Calculated properties

CoAl (Pm3̄m, cubic), freestanding 1.2-nm-thick (110)-oriented thin film, 6 atomic layers by r2SCAN on rescaled PBEsol geometries → g(EF), electronic density of states per atom at the Fermi level 0.518 states/(eV atom)
gaseous Pt(allyl)2, name: bis(allyl)platinum by ωB97X-D3(BJ) → net atomic charge of platinum in the Hirshfeld scheme 0.27 e, Hirshfeld charge on each allyl ligand -0.14 e
heavily doped InP (F-43m) with 1.56% substitution of In by Ge ([Ge] = 3.1×10²⁰ cm⁻³), periodic array of neutral dopants, at the undoped r2SCAN+rVV10 lattice, no spin-orbit coupling by LAK on r2SCAN geometries (remark: not checked against measurements) → calculated intrinsic band gap of the host material 1.606 eV
In-Zn-O in the amorphous phase (In:Zn at. ratio 1:5), Zn atom (neighbours O at 1.94, 1.95, 1.96 and 2.09 Å; nearest metal Zn at 2.91 Å; 2.46 Å from the defect) at interstitial H (charge +1; as a hydroxyl; nearest metals Zn at 2.4 Å, Zn at 2.5 Å, Zn at 2.5 Å, Zn at 2.6 Å and Zn at 2.7 Å) by DFT (r2SCAN) (remark: not checked against measurements; a learned potential made the glass; includes a lasting rearrangement of the glass; without the cell's charged background, about 0.2 eV higher per unit of positive charge; with the core hole its sign may differ) → Zn 1s BE shift (initial state only) vs. mean Zn BE of the defect-free film 0.02 eV, initial-state zinc 1s core-electron binding energy minus that of the same atom without the defect 0.29 eV
gas-phase electron-impact dissociative ionization WOBr₃ + e⁻ → O⁺ + WBr₃ + 2e⁻ by ωB97M-V//ωB97X-D3(BJ) (remark: not checked against measurements) → Eth (thermochemical, 0 K) 20.68 eV
bare (101̄0)-oriented AlN surface, ordered monolayer of the thiol C18H38S (R-SH → RS* + H*, R = octadecyl, H* on a surface anion) by rev-vdW-DF2 (remark: not checked against measurements; a small difference, which magnifies errors) → grafting energy per additional molecule between grafting densities of 2.59 and 3.24 nm⁻² (negative = favourable) -4.3 eV, grafting energy per additional molecule between grafting densities of 3.24 and 4.32 nm⁻² (negative = favourable) -4.3 eV
otherwise H-covered Si(001)-2×1, band of the B-Cl stretch of Cl bonded to B (mixed with the Si-B stretch of B bonded to two Cl and Si; one mode per cell) at the reacting site after the step BCl3(g) → BCl2* + Cl* (at the two atoms of one dimer (bare Si and bare Si)), 2.4 nm² cell by rev-vdW-DF2 (remark: the product may have lower forms) → harmonic vibrational frequency 836 cm-1
H_i in a-In-Ga-Zn-O (In:Ga:Zn = 1:2:1), 171-atom sample no. 2 by HSE06 (relaxed in HSE06) + transition-state theory with r2SCAN prefactors (remark: a learned potential made the glass; the activation energy is too high, to judge by measurements) → activation energy of the defect diffusion coefficient, charge +1, 100–400 °C 1.36 eV, Arrhenius pre-exponential of the diffusivity as log10(D0 in cm²/s), q = +1, T = 100–400 °C -1.6
bare Ru(0001), HfI4 adsorbed on a full inhibitor layer of ethanol (bound by EtOH → C2H5O* + ½ H2; 5.7 per nm²), 1.57 nm² cell by rev-vdW-DF2//r2SCAN+rVV10 (remark: not checked against measurements; it binds more strongly between the inhibitors) → molecular adsorption energy (negative if bound) -0.50 eV
non-crystalline In–Ga–Zn oxide with [In]:[Ga]:[Zn] = 3:2:1, O atom (bonded to 1 In, 1 Ga and 1 Zn; 3.61 Å from the defect) at interstitial H (charge +1; as a hydroxyl; nearest metals Zn at 2.4 Å, Ga at 2.5 Å, In at 2.6 Å, In at 2.9 Å and Ga at 3.0 Å) by DFT (r2SCAN) (remark: such values missed their lab check; a learned potential made the glass) → oxygen-17 quadrupolar coupling C_Q 4.44 MHz, quadrupole asymmetry parameter η 0.67
acac adsorbed on Si-terminated PtSi(011) (axes b < a < c), acac: acetylacetonate by rev-vdW-DF2 → net adsorbate charge (Bader partitioning of the electron density) -1.08 e, ΔΦ upon adsorption (1 adsorbate per 1.58 nm²) -0.89 eV, maximum harmonic vibrational wavenumber of the adsorbate 3095 cm-1
CuAl₂ (I4/mcm, tetragonal), freestanding 1.84-nm-thick (110)-oriented thin film, 17 atomic layers, both faces Al-terminated and cut 1.35 Å above the next Al layer, with 4.9 N atoms/nm² adsorbed in an ordered layer on the top face, 300 K, current along [001] by DFT (r2SCAN) (remark: not checked against measurements) → ballistic Landauer conductance per width 13.2 G₀/nm, area-normalized ballistic conductance 0.558 ×10¹⁵ S/m², area-normalized ballistic conductance relative to bulk 0.500, bulk-normalized conductivity (CRTA, same τ as bulk) 0.314, ballistic conductance normalised by that of the bare film for the same transport direction 0.679